Task: estimate the transition-state theory on rev-vdW-DF2//r2SCAN+rVV10 result for the reaction [C8H20NSi]* + Hf(NMe2)4 → NMe2* + [C8H20NSi]Hf(NMe2)3* (Hf(NMe2)4 = tetrakis(dimethylamido)hafnium) at a full inhibitor layer of butyl(dimethylamino)dimethylsilane (bound by SiMe2(nBu)(NMe2) → SiC8H20N* + ½ H2; 1.3 per nm²) on bare Cu(111) (1.48 nm² cell, gas at 10 Pa) (remark: not checked against measurements; from a constrained structure, not a true saddle; with estimated vibrations).
Answer: log10 of the rate constant from the adsorbed state in s⁻¹ at 250 °C -11.3

Task: estimate the transition-state theory on rev-vdW-DF2//r2SCAN+rVV10 result for the reaction SiMe3(NHSiMe3) → C6H18NSi2* + H* (by C-H scission, with the H going to the surface's N; SiMe3(NHSiMe3) = hexamethyldisilazane) on bare TiN(100) slab (1.16 nm² surface unit cell, gas-phase pressure of 10 Pa) (remark: this method missed its lab check on sticking probabilities; with estimated vibrations).
Answer: log10 of the rate constant from the adsorbed state in s⁻¹ at 250 °C 1.7

Q: What does transition-state theory on rev-vdW-DF2//r2SCAN+rVV10 give for the reaction [C2H5O]* + HfI4 → I* + [C2H5O]HfI3 at a full inhibitor layer of ethanol (bound by EtOH → C2H5O* + ½ H2; 6.7 per nm²), less one molecule per cell, on bare tungsten(110) (1.48 nm² surface unit cell, gas-phase pressure of 10 Pa) (remark: not checked against measurements; a lower path may exist; from a constrained structure, not a true saddle; the reference layer relaxed to a lower form; the top may be a constrained point on the way into the layer; with estimated vibrations)?
A: The log10 of the rate constant from the adsorbed state in s⁻¹ at 250 °C is -5.9.

Task: estimate the transition-state theory on optB88-vdW//r2SCAN+rVV10 result for the reaction Ti(NMe2)4 → Ti(NMe2)3* + NMe2* (Ti(NMe2)4 = tetrakis(dimethylamido)titanium) on amorphous TiO₂ with 4.1 OH per 100 Å² of surface (1.46 nm² surface unit cell, gas-phase pressure of 10 Pa) (remark: r2SCAN+rVV10 missed its lab check on sticking probabilities; a higher saddle may lie on the way; one patch of a glass that a learned potential made; with estimated vibrations).
Answer: log10 of the rate constant from the adsorbed state in s⁻¹ at 250 °C 11.9

Task: estimate the transition-state theory on HSE06-D3(BJ)//r2SCAN+rVV10 result for the reaction Si-H* + SiHCl3 → Si-Cl* + SiH2Cl2 on Si₀.₅Ge₀.₅(100)-(2×1) with the dangling bond of each dimer atom saturated by one H (1.22 nm² surface unit cell, gas-phase pressure of 10 Pa) (remark: r2SCAN+rVV10 missed its lab check on sticking probabilities; one random arrangement of the alloy; with estimated vibrations).
Answer: log10 of the rate constant from the adsorbed state in s⁻¹ at 250 °C -2.3

Q: What does transition-state theory on optB88-vdW//r2SCAN+rVV10 give for the reaction O-H* + Hf(NMe2)4 → O-Hf(NMe2)3* + HNMe2 (Hf(NMe2)4 = tetrakis(dimethylamido)hafnium) at a full inhibitor layer of acetic acid (bound by AcOH + OH* → C2H3O2* + H2O; 3.4 per nm²) on amorphous SiO₂ with 4.1 OH per 100 Å² of surface (1.45 nm² surface unit cell, gas-phase pressure of 10 Pa) (remark: not checked against measurements; from a constrained structure, not a true saddle; one patch of a glass that a learned potential made; the slab has a lower form; with estimated vibrations)?
A: The log10 of the rate constant from the adsorbed state in s⁻¹ at 250 °C is 2.1.

Task: estimate the transition-state theory on rev-vdW-DF2//r2SCAN+rVV10 result for the reaction O-H* + Hf(NMe2)4 → O-Hf(NMe2)3* + HNMe2 (Hf(NMe2)4 = tetrakis(dimethylamido)hafnium) at a full inhibitor layer of butylphosphonic acid (bound by BuPO3H2 + OH* → PC4H10O3* + H2O; 4.5 per nm²), less one molecule per cell, on hydroxylated monoclinic ZrO₂(1̄11) with 4.5 bridging OH nm⁻² (1.33 nm² surface unit cell, gas-phase pressure of 10 Pa) (remark: not checked against measurements; a higher saddle may lie on the way; an unconfirmed saddle; the reference layer relaxed to a lower form; with estimated vibrations).
Answer: log10 of the rate constant from the adsorbed state in s⁻¹ at 250 °C -10.5

Q: What does transition-state theory on ωB97M-V//r2SCAN+rVV10 give for the reaction O-H* + Hf(MeCp)2Me2 → O-Hf(MeCp)Me2* + MeCpH (Hf(MeCp)2Me2 = dimethylbis(methylcyclopentadienyl)hafnium) at a full inhibitor layer of bis(dimethylamino)dimethylsilane (bound by SiMe2(NMe2)2 + H* → SiC4H12N* + C2H7N; 1.7 per nm²) on amorphous HfO2 with 6.7 OH per nm² (1.19 nm² cell, gas at 10 Pa) (remark: not checked against measurements; a higher saddle may lie on the way; a surface atom is drawn up, over an unknown barrier; an unconfirmed saddle; crowded by its periodic images; one patch of a glass that a learned potential made; with estimated vibrations)?
A: The log10 of the rate constant from the adsorbed state in s⁻¹ at 250 °C is -20.1.

Task: estimate the transition-state theory on ωB97M-V//r2SCAN+rVV10 result for the reaction [C5H5N]* + Mo(CO)6 → [C5H5N]Mo(CO)5* + CO at a full inhibitor layer of pyridine (bound by pyridine → pyridine*; 0.9 per nm²) on amorphous Al₂O₃ with 7.2 OH per 100 Å² of surface (1.11 nm² surface unit cell, gas-phase pressure of 10 Pa) (remark: not checked against measurements; from a constrained structure, not a true saddle; one patch of a glass that a learned potential made; the slab has a lower form; with estimated vibrations).
Answer: log10 of the rate constant from the adsorbed state in s⁻¹ at 250 °C -10.4

Task: estimate the transition-state theory on optB88-vdW//r2SCAN+rVV10 result for the reaction [C4H9S]* + Mo(CO)6 → [C4H9S]Mo(CO)5* + CO at a full inhibitor layer of butanethiol (bound by BuSH → C4H9S* + ½ H2; 5.9 per nm²) on bare Mo(110) (1.54 nm² cell, gas at 10 Pa) (remark: not checked against measurements; a structure isn't fully relaxed; from a constrained structure, not a true saddle; with estimated vibrations).
Answer: log10 of the rate constant from the adsorbed state in s⁻¹ at 250 °C -42.4

Task: estimate the transition-state theory on rev-vdW-DF2//r2SCAN+rVV10 result for the reaction Si-H* + SiH2I2 → Si-SiH2I* + HI on Si(100)-(2×1), with one H on each dimer atom (1.18 nm² cell, gas at 10 Pa) (remark: this method missed its lab check on sticking probabilities; an upper limit; other bonds change too; the saddle may be that of another motion; with estimated vibrations).
Answer: log10 of the rate constant from the adsorbed state in s⁻¹ at 250 °C -1.0

Q: What does transition-state theory on ωB97M-V//r2SCAN+rVV10 give for the reaction [C4H7O2]* + Hf(NMe2)4 → NMe2* + [C4H7O2]Hf(NMe2)3 (Hf(NMe2)4 = tetrakis(dimethylamido)hafnium) at a full inhibitor layer of butanoic acid (bound by nPrCOOH + NH2* → C4H7O2* + NH3; 4.3 per nm²), less one molecule per cell, on amorphous Si3N4 with 4.3 NH2 and 4.3 NH per nm² (1.16 nm² cell, gas at 10 Pa) (remark: not checked against measurements; a higher saddle may lie on the way; its edge-sharing tetrahedra may be unusually reactive; one patch of a glass that a learned potential made; the slab has a lower form; with estimated vibrations)?
A: The log10 of the rate constant from the adsorbed state in s⁻¹ at 250 °C is -18.1.

Q: What does transition-state theory on optB88-vdW//r2SCAN+rVV10 give for the reaction Ru(tmm)(CO)3 → Ru(tmm)(CO)2* + CO* (Ru(tmm)(CO)3 = tricarbonyl(trimethylenemethane)ruthenium) at a full inhibitor layer of methanesulfonic acid (bound by MeSO3H → CH3SO3* + ½ H2; 5.7 per nm²) on bare ruthenium(0001) (1.57 nm² surface unit cell, gas-phase pressure of 10 Pa) (remark: not checked against measurements; a structure isn't fully relaxed; an inhibitor lifts off the surface, over an unknown barrier; from a constrained structure, not a true saddle; includes a rearrangement of the surface; the inhibitors move aside, over an unknown barrier; with estimated vibrations)?
A: The log10 of the rate constant from the adsorbed state in s⁻¹ at 250 °C is -31.4.

Task: estimate the transition-state theory on ωB97M-V//r2SCAN+rVV10 result for the reaction O-[C4H12NSi]* + HfCl4 → O-HfCl3* + [C4H12NSi]Cl at a full inhibitor layer of bis(dimethylamino)dimethylsilane (bound by SiMe2(NMe2)2 + H* → SiC4H12N* + C2H7N; 3.1 per nm²) on amorphous Ta₂O₅ with 4.7 OH per 100 Å² of surface (1.27 nm² surface unit cell, gas-phase pressure of 10 Pa) (remark: not checked against measurements; one patch of a glass that a learned potential made; the slab has a lower form; with estimated vibrations).
Answer: log10 of the rate constant from the adsorbed state in s⁻¹ at 250 °C -1.6